Calculated properties

With MS2, we obtain for LuGa3 (space group Pm-3m) a density of electronic states g(E) within roughly 0.2 eV on either side of the Fermi level of 0.399 states/eV per atom. Calculations on Au2In (space group No. 139) with PBEsol yield a theoretical energy band gap of 0.00 eV. With PBEsol, we obtain for InAg3 (space group No. 225) (on the lattice of InSn3) a density of electronic states g(E) within roughly 0.2 eV on either side of the Fermi level of 0.376 states/eV per atom. With SevenNet-0 (machine-learned potential), we obtain for LaY4P5 (space group No. 166) a Hill shear modulus of 41.46 GPa, a polycrystalline Young's modulus (Hill) of 106.5 GPa, a c11 of 133.6 GPa, a c12 of 50.09 GPa, a c13 of 61.86 GPa and a c33 of 123.8 GPa. Calculations on InGa2N2Sb (space group I-4m2) with PET-OMat-S (machine-learned potential) yield a Hill shear modulus of 17.34 GPa, a polycrystalline Young's modulus (Hill) of 48.59 GPa, a c11 of 102.1 GPa, a c12 of 79.05 GPa, a c13 of 70.35 GPa and a c33 of 94.86 GPa. With LDA, we obtain for Cd6S3Se2Te (space group No. 8) (-1% uniaxial strain along [100]) an E_strained − E_unstrained of 0.443 meV/atom and a uniaxial stress (tension positive) of -0.478 GPa. With PET-OMAD-S (machine-learned potential), we obtain for ruthenium tetraboride (RuB4) (space group No. 58) (+2.4% uniaxial strain along [100]) an E_strained − E_unstrained of 3.278 meV/atom and a uniaxial stress (tension positive) of 4.893 GPa. With GW (G0W0@PBE), we obtain for CdZnS2 (space group No. 156) a theoretical energy band gap of 2.11 eV. With SCAN, we obtain for Sc2BiAlO6 (space group No. 187) a hole conductivity effective mass (directional harmonic mean) of 0.871 m_0. With LDA, we obtain for In3GaSe4 (space group P3m1) (-1% uniaxial strain along [0001]) a theoretical direct band gap of 0.174 eV. Calculations on CoFe (space group No. 221) (at 6 GPa) with r2SCAN yield a density of electronic states g(E) within roughly 0.2 eV on either side of the Fermi level of 0.354 states/eV per atom, a spin polarisation near the Fermi level of -22.46 % and a largest on-site spin moment of 3.065 Bohr magnetons. In the lab, CoFe (Pm-3m) at ambient pressure shows an ordered moment of 2.8 μB (for Fe, ordered alloy, approximate, neutron diffraction and magnetization). Calculations on FeC2N2S2 (space group No. 2) (+0.8% biaxial strain in the (001) plane) with rVV10 yield a net spin moment of 0.00 Bohr magnetons per atom.